hybrid DFT (HSE06) predicts that the (110) surface of ScTi4Rh5 (P4/mmm) (8.4 Å film) has a work function of 4.22 eV.
r2SCAN+D3(BJ) gives the (010) facet of orthorhombic ZrHfGe2 (Pmc21) (10.7 Å thick film) a work function of 3.81 eV.
DFT (r2SCAN) gives the (001) facet of monoclinic Al2Cu3Ag2 (C2/m) (6.9 Å thick film) a work function of 4.13 eV.
r2SCAN+D4+SOC gives the (100) surface of Sr2Au2Al (Fdd2) (8.1 Å film) a work function of 2.90 eV.
optB88-vdW predicts that the (010) facet of orthorhombic PdTa2 (Fmmm) (12.8 Å thick film) has a work function of 4.57 eV.
DFT-PBEsol gives the (100) facet of tetragonal AlAgMg6 (I4/mmm) (8.9 Å thick film) a work function of 3.77 eV.
DFT (r2SCAN) predicts that the (100) facet of tetragonal InScSr (P4/nmm) (7.4 Å thick film) has a work function of 3.33 eV.
hybrid DFT (HSE06) gives a slab cut parallel to the (001) plane of BiPdMg4 (approximately 10 Å thick, indexed in the ordered unit cell, with In on the outermost Mg sites) a work function of 3.89 eV.
DFT (r2SCAN) predicts that the (110) facet of tetragonal Ga3AuSc4 (P4/mmm) (11.8 Å thick film) has a work function of 4.00 eV.
DFT (r2SCAN) gives a slab cut parallel to the (100) plane of Al3IrLa (thickness ~9 Å, Ge replacing the outermost Al atoms) a work function of 4.02 eV.
optPBE-vdW gives the (010) facet of orthorhombic Ni3RhSi2 (Pmc21) (13.8 Å thick film) a work function of 4.83 eV.
optPBE-vdW predicts that the (11-20) facet of rhombohedral RuLiO3 (R-3c) (10.1 Å thick film) has a work function of 5.84 eV.
DFT (LDA) predicts that a neutral Te vacancy in a sheet of ZrSeTe (36-atom cell) has a work function of 5.04 eV.
DFT (r2SCAN) gives the (111) facet of cubic PdSr2Ba6 (Fm-3m) (7.2 Å thick film) a work function of 2.20 eV.
DFT-PBEsol predicts that the (110) surface of CaY2Pd (P4/mmm) (10.0 Å film) has a work function of 2.98 eV.
vdW-DF3-opt1 gives the (100) facet of tetragonal ZrY2P3 (I4/mmm) (5.8 Å thick film) a work function of 3.95 eV.
TM gives the (110) facet of tetragonal Au3Pt (P4/mmm) (4.1 Å thick film) a work function of 5.48 eV.
DFT-PBEsol gives the (100) facet of tetragonal PtPdGe (I-4m2) (4.0 Å thick film) a work function of 5.05 eV.
vdW-DF2 gives a slab cut parallel to the (0001) plane of vanadium (thickness: approx. 11 Å) a work function of 3.55 eV.
DFT (r2SCAN) gives the (10-10) surface of Zr6GaBi2 (P-62m) (19.9 Å film) a work function of 3.59 eV.
DFT (r2SCAN) predicts that the (11-20) surface of Au3Ag3In2 (P3m1) (7.4 Å film) has a work function of 4.32 eV.
r2SCAN+SOC predicts that the (11-20) facet of hexagonal GaPtCa (P-6m2) (6.4 Å thick film) has a work function of 3.56 eV.
DFT-PBEsol gives the (11-20) surface of SrHgPb (P63mc) (10.0 Å film) a work function of 3.41 eV.
HISS+SOC gives a sheet of V3Te2 (I4/mmm) (3 layers) a work function of 4.05 eV.
hybrid DFT (HSE06) gives a slab cut parallel to the (001) plane of ZrSc2Mg2 (approximately 11 Å thick, indexed in the ordered unit cell, with Li on the outermost Mg sites) a work function of 2.82 eV.
r2SCAN+SOC predicts that the (101) facet of tetragonal RuHf2 (P4/mmm) (12.3 Å thick film) has a work function of 3.83 eV.
vdW-DF-cx gives the (110) facet of tetragonal Mo2NbTa3 (P4/mmm) (9.1 Å thick film) a work function of 4.25 eV.
DFT-PBEsol gives the (010) facet of orthorhombic Ni2Ta2GeSi (Pmc21) (7.1 Å thick film) a work function of 4.33 eV.
DFT-PBEsol predicts that a slab cut parallel to the (10-10) plane of Cd2Pr (thickness ~9 Å, Pb replacing the outermost Cd atoms) has a work function of 4.28 eV.
WC predicts that the (110) facet of cubic RhMnTe (F-43m) (10.7 Å thick film) has a work function of 4.20 eV.
HSE12+SOC gives a slab cut parallel to the (100) plane of AgMgSr (approximately 9 Å thick, indexed in the ordered unit cell, with Cu on the outermost Ag sites) a work function of 2.93 eV.
hybrid DFT (HSE06) predicts that the (001) facet of orthorhombic AuMg2Ba (Cmcm) (4.2 Å thick film) has a work function of 2.88 eV.